Computed values

A C atom (bonded to N and 2 C; C-N 1.35 Å, C-C 1.40 to 1.41 Å) of intact adsorbed benzotriazole on hydroxylated (-111) face of monoclinic-phase HfO2 bearing 2.3 terminal and 2.3 bridging OH groups per square nanometer (adsorption density 0.76 nm⁻²) was studied in PBEsol ΔSCF on r2SCAN+rVV10 geometries (remark: not checked against measurements), where its core-level C 1s binding-energy shift (relative to C bonded to N and 2 C in gaseous benzotriazole, 1.36, 1.39 and 1.41 Å from its heavy neighbours) equals -0.50 eV. A C atom (bonded to H and 2 C, and to Rh of the surface; one of 2 alike) of intact adsorbed thiophene on pristine Rh(111) (adsorption density 1.01 nm⁻²) was studied in RPBE ΔSCF on r2SCAN+rVV10 geometries (remark: not checked against measurements; at best metastable, as a reacted form is lower), where its core-level C 1s binding-energy shift (relative to C bonded to H and 2 C in gaseous thiophene, after adding the adsorbate-free surface's work function) equals -0.87 eV. A C atom (in C5HF6O2, which has no bond to the surface; bonded to H and 2 C) of reacted hexafluoroacetylacetone (enol) (split into C5HF6O2 (with no bond to the surface) and H (on N)) on a-Si3N4 with 4.3 NH2/nm² and 4.3 NH/nm² (adsorption density 0.86 nm⁻²) was studied in PBEsol ΔSCF on r2SCAN+rVV10 geometries (remark: not checked against measurements; one small patch, and a learned potential made the glass; the surface is metastable, as it has a lower form; other products may be lower), where its C 1s CLS (ref. C bonded to H and 2 C in Hhfac gas) equals -3.34 eV. Within HSE06 ΔSCF on r2SCAN+rVV10 geometries, a C atom (in C6H21HfN3O4Ta; bonded to 3 H and N; one of 6 alike) of the adsorbed product of the step Ta-O-H* + Hf(NMe2)4 → Ta-O-Hf(NMe2)3* + HNMe2 (earlier: TaCl5 binds at O-H and loses Cl as HCl, then H2O replaces the grafted group's Cl with OH, releasing HCl (four times)) on low-cristobalite SiO2 (101) facet terminated by single silanols at 4.9/nm² (adsorption density 0.61 nm⁻²) (remark: not checked against measurements; the product may have lower forms) is found to have a C 1s XPS peak shift in binding energy, with C bonded to 3 H and one N in vapor-phase Hf(NMe2)4 set to zero of -0.38 eV. Within PBEsol ΔSCF on r2SCAN+rVV10 geometries, a C atom (in C4H10Al; bonded to 3 H and C; C-C 1.54 Å) of reacted AlEt3 (split into C4H10Al (on O) and C2H5 (on Ga)) on amorphous InGaZnO4 bearing 6.9 OH groups per square nanometer (adsorption density 0.86 nm⁻²) (remark: not checked against measurements; one small patch, and a learned potential made the glass; the surface is metastable, as it has a lower form; other products may be lower) is found to have a C 1s core-level shift (CLS) referenced to the C atom with 3 H and one C as neighbors in an isolated triethylaluminum (TEA) molecule of -0.55 eV. A C atom (in a molecule with no bond to the surface; bonded to H and 2 O) of intact adsorbed HCOOH on (2×1)-reconstructed Si(100) surface with one Si–OH and one Si–H per dimer, all Si–OH on the same side of the row (adsorption density 0.85 nm⁻²) was studied in PBEsol ΔSCF on r2SCAN+rVV10 geometries (remark: not checked against measurements; at best metastable, as a reacted form is lower; less sure, as electrons probably drifted into a level that the hole pulls down; a charge-transfer final state, so the main line may lie higher), where its C 1s BE relative to that of C coordinated to H and 2 O in HCOOH vapor equals -2.97 eV. Within PBEsol ΔSCF on r2SCAN+rVV10 geometries, a C atom (in C2H6Al; bonded to 3 H and Al, and to Ru of the surface) of the adsorbed product of the step AlMe3 → AlMe2* + Me* on pristine Ru(0001) (adsorption density 0.99 nm⁻²) (remark: not checked against measurements; the product may have lower forms) is found to have a C 1s CLS (reference: C bonded to 3 H and Al in TMAl gas, WF of the adsorbate-free surface added) of -0.71 eV. A C atom (in C2H5Zn; bonded to 2 H, C and Zn) of reacted ZnEt2 (split into C2H5Zn (on Ir) and C2H5 (on Ir)) on bare Ir(111) (coverage 0.98 per nm²) was studied in RPBE ΔSCF on r2SCAN+rVV10 geometries (remark: not checked against measurements; other products may be lower), where its core-level C 1s binding-energy shift (relative to C bonded to 2 H, C and Zn in gaseous ZnEt2, after adding the adsorbate-free surface's work function) equals -1.20 eV.